DFT results

Compound  System  Functional  Remark  Result
B-diniobium pentoxide  substitutional phosphorus impurity at the niobium site  DD-RSH-CAM  the carriers may be the host's own; a charge may not be stable  transition level ε(4+/2+) measured from the VBM 2.03 eV; transition level ε(4+/2+) measured down from the CBM 2.94 eV
substitutional defect Ge_Sn in an unsupported 1T-SnSe2 sheet one monolayer thick  -  dielectric-dependent range-separated hybrid r2SCAN  depends on the cell's size; such values missed their lab check  transition level ε(0/-) measured from the VBM 2.10 eV; transition level ε(0/-) measured down from the CBM 0.26 eV; ε(0/-1) − E_vac -4.94 eV